Q: What does PBE0 give for hexagonal NaLuHgF6 (P-62c, No. 190)?
A: The ΔH_f is -3.0 eV atom⁻¹.

Task: estimate the DFT-r2SCAN result for tetragonal ScVSi (P4/nmm, No. 129).
Answer: volume 17 A^3/atom

Task: estimate the DFT-r2SCAN result for LiAgF4 (I4/mcm).
Answer: calculated density 4.51 g/cm³, E_hull (compound itself excluded from the hull) 32 meV per atom and cohesive energy per atom 3.18 eV atom⁻¹

Task: estimate the G₀W₀@r²SCAN result for stillwellite-type SrBPO5.
Answer: smallest vertical quasi-particle gap at the G₀W₀ level with an r²SCAN reference 8.97 eV and G₀W₀/r²SCAN gap difference E_g(direct) − E_g(fundamental) 0.00 eV